DFT results

tetragonal Al6PAs5 (P-4m2, tetragonal) was studied in GFN1-xTB (tight binding), where its lowest optical phonon at the zone centre (negative if imaginary) equals 51.20 cm⁻¹.